DFT results

Zr2CrWTa4C8 (P-1), +1.5% biaxial strain in the (001) plane; PBEsol+DMFT; computed band gap: 0.00 eV
orthorhombic Ti4Pd2Si3Ge (Amm2, orthorhombic); DFT-HSE06; computed band gap: 0.00 eV
cubic Na3AsS4 (I-43m, cubic); MN12-SX; computed band gap: 2.99 eV
Ta2IrAl5 (C2/m), +3.6% uniaxial strain along [010]; DFT-HSE06; computed band gap: 0.00 eV
cubic Sr2NF (Fd-3m, cubic); DFT-HSE06; computed band gap: 2.47 eV
LaF2I (R-3m), +3% biaxial strain in the (0001) plane; r²SCAN+D3(BJ) (remark: doubtful: two programs disagree under rev-vdW-DF2); computed band gap: 3.50 eV
monoclinic NiV2Se6 (C2/m, monoclinic), on the lattice of NiNb2Se6; HISS; computed band gap: 0.00 eV
BaCuPSe4 (I-4); LAK; computed band gap: 1.52 eV
rhombohedral SnSc2Te4 (R3m, rhombohedral); HSEsol; computed band gap: 0.00 eV
tetragonal Rh4Co5 (I4/mmm, tetragonal); DFT-r2SCAN; computed band gap: 0.00 eV
monoclinic Cu4Al2InBS8 (C2, monoclinic); SCAN; computed band gap: 1.75 eV
HfSnZnN (Cmcm); r²SCAN+rVV10; computed band gap: 0.00 eV
hexagonal Zr6GaP2 (P-62m, hexagonal); DFT-HSE06; computed band gap: 0.00 eV
In2AsP (P4/nmm); vdW-DF3-opt2; computed band gap: 0.00 eV
tetragonal CdZn3Te4 (P-4m2, tetragonal); HSE12; computed band gap: 2.45 eV
rhombohedral IrCo2CuAl4 (R-3m, rhombohedral); HISS; computed band gap: 0.00 eV
hexagonal MgIn2S4 (P6_3mc, hexagonal), -0.5% uniaxial strain along [1-100]; DFT (LDA); computed band gap: 0.45 eV
monoclinic RePtS2Se2 (Cm, monoclinic), on the lattice of TaPtS2Se2; optB88-vdW; computed band gap: 0.00 eV
monoclinic Cs2RbTl3I6 (C2/m, monoclinic), -3.6% biaxial strain in the (001) plane, other dimensions held; optB88-vdW; computed band gap: 3.08 eV
InGa5P6 (Pmm2), +2.25% shear strain between [100] and [010]; DFT (LDA); computed band gap: 1.26 eV
BaMn2As2O (P4/mmm), spins parallel; AM05; computed band gap: 0.00 eV
AgSnAs (R-3m); DFT-HSE06; computed band gap: 0.00 eV
trigonal Cd3Zn5S6Te2 (P3m1, trigonal), +0.8% biaxial strain in the (0001) plane; DFT-r2SCAN; computed band gap: 0.77 eV
YMg2La (Fm-3m); HSE12; computed band gap: 0.00 eV